First-principles data

When rhombohedral GeSi<sub>2</sub> (R-3m) is calculated with r2SCAN, Reuss's bound at 300 K, the Reuss bulk modulus K<sub>R</sub> at room temperature (r2SCAN) is 86.6 GPa.

We ran r2SCAN, Reuss's bound at 300 K on γ-tantalum oxynitride and found that its Reuss bulk modulus K<sub>R</sub> at room temperature (r2SCAN) is 235.3 GPa.

When cubic Ac<sub>3</sub>Au<sub>3</sub>Sb<sub>4</sub> (I-43d) is calculated with r2SCAN, Reuss's bound at 300 K, the Reuss bulk modulus K<sub>R</sub> at room temperature (r2SCAN) is 68.1 GPa.

We ran r2SCAN, Reuss's bound at 300 K on tetragonal phosphorus oxynitride (P4<sub>1</sub>) and found that its Reuss bulk modulus K<sub>R</sub> at room temperature (r2SCAN) is 42.2 GPa. Measurements on PON (cristobalite-type, I-42d) find a bulk modulus of 80 GPa (298 K, rough Birch-Murnaghan fit to all P-V data, including above the 12-20 GPa transition, synchrotron X-ray diffraction compression).